Computed values

CuCaN [P4_2/mmc, tetragonal], lithium-on-calcium substitution (Li_Ca), growth conditions giving the lowest defect formation energy by r2SCAN with HSE06 band edges -> formation energy with Fermi level at valence band top (charge 0) 2.52 eV, formation energy with Fermi level at valence band top (charge -1) 2.60 eV
Y2CaO4 [Cmcm, orthorhombic], magnesium-on-yttrium substitution (Mg_Y), growth conditions giving the lowest defect formation energy by r2SCAN with HSE06 band edges -> formation energy with Fermi level in mid gap 0.34 eV
β-Ga2O3 [C2/m], F on O's site next to Li on Ga's site by DFT (r2SCAN) -> transition level above valence band (+2/+1) -0.51 eV, transition level above valence band (+1/0) 0.32 eV, transition level above valence band (0/-1) 0.60 eV
Ag3RbS2 [C2/m, monoclinic], nitrogen-on-sulfur substitution (N_S), Wyckoff site 4i, x = 0.48, y = 0, z = 0.77 by r2SCAN with HSE06 band edges -> unpaired electrons (charge 0) 1, unpaired electrons (charge -1) 0.00